DFT results

compound  symmetry  functional  result  measured
TlS$_3$Br  P$\bar{1}$, No. 2  r2SCAN+rVV10 shifted to the HSE06 gap  refractive index in the long-wavelength limit 2.31; ε$_∞$ 5.33; index of refraction n for 589 nm light 2.47; long-wavelength birefringence 0.349; double refraction for 589 nm light 0.425; threshold energy for direct absorption of 1 per micrometer 2.72 eV  -
Rb$_4$Mg$_3$VF$_{12}$  Im$\bar{3}$m, No. 229  r2SCAN+U shifted to the HSE06 gap  refractive index in the long-wavelength limit 1.48; ε$_∞$ 2.19; index of refraction n for 589 nm light 1.49; V-number 100; threshold energy for direct absorption of 1 per micrometer 7.44 eV; calculated excess of the optical onset over the energy gap 2.92 eV  -
NaCrZr$_2$F$_{11}$  C2/m, No. 12  r2SCAN+U shifted to the HSE06 gap  refractive index in the long-wavelength limit 1.49; ε$_∞$ 2.21; index of refraction n for 589 nm light 1.50; long-wavelength birefringence 0.035; double refraction for 589 nm light 0.038; V-number 54  -
FrReO$_4$  I4$_1$/a, No. 88  r2SCAN shifted to the HSE06 gap  refractive index in the long-wavelength limit 1.77; ε$_∞$ 3.12; index of refraction n for 589 nm light 1.80; long-wavelength birefringence 0.007; double refraction for 589 nm light 0.007; V-number 34  -
K$_2$Sr$_2$PuO$_6$  C2/m, No. 12  r2SCAN shifted to the HSE06 gap  refractive index in the long-wavelength limit 1.80; ε$_∞$ 3.24; index of refraction n for 589 nm light 1.85; long-wavelength birefringence 0.105; double refraction for 589 nm light 0.129; threshold energy for direct absorption of 1 per micrometer 2.71 eV  -
CaMg2Ti2O7  Cmc21  r2SCAN shifted to the HSE06 gap  refractive index in the long-wavelength limit 2.10; ε$_∞$ 4.43; index of refraction n for 589 nm light 2.17; long-wavelength birefringence 0.001; double refraction for 589 nm light 0.005; V-number 22  -
Li$_2$Zr(PO$_4$)$_2$  P$\bar{3}$, No. 147  r2SCAN shifted to the HSE06 gap  refractive index in the long-wavelength limit 1.68; ε$_∞$ 2.81; index of refraction n for 589 nm light 1.70; long-wavelength birefringence 0.017; double refraction for 589 nm light 0.019; V-number 49  -
C$_7$H$_{11}$ClN$_2$OS  C2, No. 5  r2SCAN+rVV10 shifted to the HSE06 gap  refractive index in the long-wavelength limit 1.71; ε$_∞$ 2.91; index of refraction n for 589 nm light 1.74; long-wavelength birefringence 0.218; double refraction for 589 nm light 0.247; V-number 32  -
AlVCl$_6$  C2/c, No. 15  r2SCAN+U+rVV10 shifted to the HSE06 gap  refractive index in the long-wavelength limit 1.86; ε$_∞$ 3.45; index of refraction n for 589 nm light 1.90; long-wavelength birefringence 0.061; double refraction for 589 nm light 0.072; V-number 25  -
Cs$_3$RbMg$_2$Pb$_2$  Pm, No. 6  r2SCAN shifted to the HSE06 gap+SOC  refractive index in the long-wavelength limit 3.50; ε$_∞$ 12.2; index of refraction n for 589 nm light 2.63; long-wavelength birefringence 0.673; double refraction for 589 nm light 0.600; threshold energy for direct absorption of 1 per micrometer 0.57 eV  -
Rb$_2$ThS$_3$  C2/m, No. 12  r2SCAN+rVV10 shifted to the HSE06 gap  refractive index in the long-wavelength limit 2.08; ε$_∞$ 4.31; index of refraction n for 589 nm light 2.16; long-wavelength birefringence 0.064; double refraction for 589 nm light 0.080; V-number 17  -
BaLaNiTe$_3$  Cmcm, No. 63  r2SCAN+rVV10 shifted to the HSE06 gap  refractive index in the long-wavelength limit 2.88; ε$_∞$ 8.30; index of refraction n for 589 nm light 3.06; long-wavelength birefringence 0.223; double refraction for 589 nm light 0.323; threshold energy for direct absorption of 1 per micrometer 1.27 eV  -
Rb3K2InI6  C2/m  r2SCAN+rVV10 shifted to the HSE06 gap  refractive index in the long-wavelength limit 1.83; ε$_∞$ 3.36; index of refraction n for 589 nm light 1.90; long-wavelength birefringence 0.007; double refraction for 589 nm light 0.008; V-number 17  -
scheelite LuLF  -  r2SCAN shifted to the HSE06 gap  refractive index in the long-wavelength limit 1.50; ε$_∞$ 2.24; index of refraction n for 589 nm light 1.50; long-wavelength birefringence 0.009; double refraction for 589 nm light 0.009; V-number 120  refractive index 1.46 (single crystal, at 1000 nm, in the basal plane)
Rb2SnTe5  I4/mcm  r2SCAN+rVV10 shifted to the HSE06 gap  refractive index in the long-wavelength limit 3.53; ε$_∞$ 12.4; index of refraction n for 589 nm light 2.81; long-wavelength birefringence 1.044; double refraction for 589 nm light 0.642; threshold energy for direct absorption of 1 per micrometer 1.29 eV  -
SrCa$_2$Bi$_2$  P$\bar{3}$m1, No. 164  r2SCAN+rVV10 shifted to the HSE06 gap  refractive index in the long-wavelength limit 2.95; ε$_∞$ 8.70; index of refraction n for 589 nm light 4.25; long-wavelength birefringence 0.101; double refraction for 589 nm light 0.168; threshold energy for direct absorption of 1 per micrometer 1.74 eV  -
CsPd(SO4)2  C2/m  r2SCAN shifted to the HSE06 gap  refractive index in the long-wavelength limit 1.85; ε$_∞$ 3.42; index of refraction n for 589 nm light 1.97; long-wavelength birefringence 0.164; double refraction for 589 nm light 0.222; threshold energy for direct absorption of 1 per micrometer 2.69 eV  -
KSnAs  P6$_3$mc, No. 186  r2SCAN+rVV10 shifted to the HSE06 gap  refractive index in the long-wavelength limit 3.03; ε$_∞$ 9.19; index of refraction n for 589 nm light 3.70; long-wavelength birefringence 0.381; double refraction for 589 nm light 1.036; threshold energy for direct absorption of 1 per micrometer 1.30 eV  -
Cd(NH$_3$)$_2$S  C2/c, No. 15  r2SCAN+rVV10 shifted to the HSE06 gap  refractive index in the long-wavelength limit 1.96; ε$_∞$ 3.85; index of refraction n for 589 nm light 2.03; long-wavelength birefringence 0.131; double refraction for 589 nm light 0.147; V-number 19  -
wakefieldite (yttrium vanadate)  -  r2SCAN shifted to the HSE06 gap  refractive index in the long-wavelength limit 2.03; ε$_∞$ 4.10; index of refraction n for 589 nm light 2.08; long-wavelength birefringence 0.168; double refraction for 589 nm light 0.182; V-number 28  refractive index 1.97 (at 800 nm), size of the birefringence 0.2268 (single crystal, at 589 nm, positive uniaxial)
C18H16N2S4  P21/c  r2SCAN+rVV10 shifted to the HSE06 gap  refractive index in the long-wavelength limit 1.95; ε$_∞$ 3.78; index of refraction n for 589 nm light 2.02; long-wavelength birefringence 0.145; double refraction for 589 nm light 0.156; V-number 16  -
RbPtPaTe$_3$  Cmcm, No. 63  r2SCAN+rVV10 shifted to the HSE06 gap  refractive index in the long-wavelength limit 3.21; ε$_∞$ 10.3; index of refraction n for 589 nm light 3.01; long-wavelength birefringence 0.717; double refraction for 589 nm light 0.735; threshold energy for direct absorption of 1 per micrometer 1.19 eV  -
Li2PaMoO6  P-1  r2SCAN shifted to the HSE06 gap  refractive index in the long-wavelength limit 2.36; ε$_∞$ 5.55; index of refraction n for 589 nm light 1.88; long-wavelength birefringence 0.271; double refraction for 589 nm light 0.230; threshold energy for direct absorption of 1 per micrometer 1.64 eV  -
BaB$_{12}$H$_{12}$ (barium closo-dodecaborate)  P31c, No. 159  r2SCAN shifted to the HSE06 gap  refractive index in the long-wavelength limit 1.77; ε$_∞$ 3.12; index of refraction n for 589 nm light 1.79; long-wavelength birefringence 0.002; double refraction for 589 nm light 0.002; V-number 39  -